When niobium(IV) oxide (P2<sub>1</sub>/c) is calculated with G0W0@r²SCAN (with r²SCAN's spin-orbit coupling added), the calculated lowest direct energy gap at the G0W0 level including spin–orbit interaction is 1.23 eV and the smallest vertical gap minus band gap by single-shot GW including spin-orbit effects is 0.00 eV. When Zr<sub>6</sub>Cu<sub>3</sub>P<sub>8</sub> (P-6m2) is calculated with DFT-r2SCAN, the volume is 17.7 A^3/atom. We ran r²SCAN+rVV10 on Sr3BSbN2 (Pnma) and found that its volume is 26.0 A^3/atom. We ran DFT-HSE06 on trizinc diborate (Pnnm) and found that its formation energy per atom is -1.95 eV/atom.